Computed values

compound & symmetry & case & method & remark & result \\
\hline
rhombohedral Ag$_3$Pd$_2$Ti$_3$ & #166 & - & GGA-PBEsol & - & electronic DOS in a window of about ±0.2 eV centered on the Fermi energy 1.145 states/eV per atom; near-E$_F$ spin polarization -0.19 %; largest on-site spin moment 0.081 Bohr magnetons \\
orthorhombic Co$_5$Ni$_7$ & #65 & - & MACE-MPA-0 (machine-learned potential) & - & bulk modulus 216 GPa \\
rhombohedral AlFe$_6$Ir & #166 & - & PET-OMat-S (machine-learned potential) & - & bulk modulus 150 GPa \\
ScBiO4 & Cmmm & at 6 GPa & GGA-PBEsol & - & V/N 12 A^3/atom \\
trigonal ordered Sc$_{0.5}$In$_{0.5}$N & #156 & - & r²SCAN & - & enthalpy of formation -1.0 eV/atom \\
monoclinic Ba$_3$MoS$_6$ & #12 & - & GGA-PBEsol & - & enthalpy of formation -1.3 eV/atom \\
Ca4PdO6 & R-3c & - & LDA & doubtful & hole conductivity effective mass (directional harmonic mean) 1.794 m_e \\
monoclinic AgCNO & #11 & - & rev-vdW-DF2 & - & calculated energy gap 3.1 eV \\
cubic Cu$_3$La$_3$Sb$_4$ & #220 & -0.75% biaxial strain parallel to (110) & LDA & - & calculated direct gap E$_g$,dir 0.270 eV \\
Pt5Ni & P4/mmm & spins alternating (100) planes & r²SCAN & doubtful: differences from other cells or methods may come from unequal k-meshes, smearings or other settings & total energy relative to the FM-initialised calculation 63.69 meV per Ni atom \\
cubic C$_3$Y$_4$ & #220 & P = 1.5 GPa & r²SCAN & - & strong-absorption onset (α = 10 μm⁻¹) 1.652 eV; R(589 nm) 44.57 %; RI at 589 nm 4.515; extinction coefficient at 589 nm 1.471; RI at 193 nm 1.967; extinction coefficient at 193 nm 1.626 \\
triclinic BrCl$_3$GaNa & #1 & - & PBEsol+D3(BJ) & - & hole conductivity effective mass (directional harmonic mean) 1.968 m_e \\